1. H/Si(100)-(2×1) with one H at each end of every dimer, reaction Si-H* + PO(OMe)3 → Si-PO(OMe)2* + MeOH (ligand exchange on a hydrogen-ended surface), in-plane supercell area of 1.18 nm²: r2SCAN+rVV10 TS bond length of the new H-O bond 1.03 angstrom, TS bond length of the new P-Si bond 2.97 angstrom, TS bond length of the scissile Si-H bond 2.09 angstrom, TS bond length of the scissile P-O bond 1.84 angstrom, imaginary wavenumber of the transition state (lower limit) 243 cm⁻¹